First-principles data

According to PBE0, BaWO4 (barium tungsten oxide) [#125] has a calculated E_g of 6.4 eV.

According to DFT-HSE06, BaPbTi2O6 (barium lead titanium oxide) [#107] has a calculated E_g of 3.2 eV.

At the DFT-r2SCAN level, the Mo-Pt compound MoPt2 [#71] shows a calculated E_g of 0.0 eV.

According to r2SCAN+rVV10, ScWI6 [Fm-3m] has a calculated E_g of 0.6 eV.

At the DFT-PBE level, the Sc-Zn-Ga compound Sc2ZnGa [#225] shows a calculated E_g of 0.0 eV.

According to DFT-HSE06, CaLa2ZrO6 (calcium lanthanum zirconium oxide) [#4] has a calculated E_g of 6.0 eV.

According to DFT-r2SCAN, V3B2P2 [#194] (spin-unpolarized) has a calculated E_g of 0.0 eV.

According to r2SCAN+U, Bi2MgMnO6 (bismuth magnesium manganese oxide) [#146] has a calculated E_g of 2.0 eV.